First-principles data

* [Co(C3H2O4)(OH)(H2O)3]⁰(aq), octahedral, singlet, ligand bound by 2 carboxyl O; ligand, in any protonation state: malonate: ωB97M-V/SMD//B3LYP-D4 with no outer waters Wiberg bond order from Co to the ligand's carboxyl O 0.44, Wiberg bond order from Co to hydroxide 0.59, lowest Wiberg bond order from Co to water 0.22, highest Wiberg bond order from Co to water 0.27